Computed values

With B2GP-PLYP-D3(BJ)//ωB97X-D3(BJ), we obtain for the EI fragmentation Si2H5(NiPr2) + e⁻ → [Si2H5]⁺ + NiPr2 + 2e⁻ (gas phase) (parent molecule: (diisopropylamino)disilane) (remark: not checked against measurements) a thermochemical reaction threshold ΔE(0 K) of 11.17 eV.
Calculations on a manganese-for-hafnium substitution (Mn_{Hf}) in zircon-type hafnium silicate (lowest formation energy configuration for each q) with DFT (r2SCAN) (remark: the supercell may bias an open shell's anisotropy; not checked against measurements) yield a lowest of the three principal elastic dipole components, charge -1, Fermi level pinned to the VBM (positive = lattice dilation) of -9.2 eV, an intermediate principal value of the elastic dipole tensor (positive = expansive) for charge state -1, Fermi level at the VBM of -5.5 eV and a P1 in the -1 charge state for EF = Ev (elastic dipole principal values ordered P1 ≥ P2 ≥ P3, positive for dilatation of the crystal) of 3.7 eV.
With PBEsol ΔSCF on r²SCAN geometries, we obtain for a gallium–hydrogen defect pair (Ga_{Hf}–H_{i}) in HZO (space group Pc) (polar orthorhombic phase, Hf and Zr in alternate (001) planes, charge 0, atom: O with 1 H at 0.98 Å, 1 Ga at 2.04 Å, 1 Hf at 2.36 Å and 1 Zr at 2.38 Å, 1.0 Å from the defect) (remark: such values missed their lab check) an O 1s XPS chemical shift vs. the equivalent site in the defect-free crystal of 1.69 eV and an O 1s XPS chemical shift vs. the mean of all oxygen sites in the defect-free crystal of 1.46 eV.
With B2GP-PLYP-D3(BJ)//ωB97X-D3(BJ), we obtain for gaseous TaFCl3 (name: trichlorofluorotantalum) (remark: not checked against measurements) a vertical ionisation energy (VIE) of 7.76 eV, an adiabatic ionization potential of 7.14 eV, an EA (vertical) of 1.13 eV, an electron affinity (adiabatic) of 1.85 eV and a first VDE of the corresponding monoanion of 2.74 eV.